compound & space group & theory & energy of formation [eV per atom] \\
\hline
ScAgZnAl & F-43m & PBEsol+SOC & -0.4 \\
Ti2AlC & R-3m & AM05 & -0.7 \\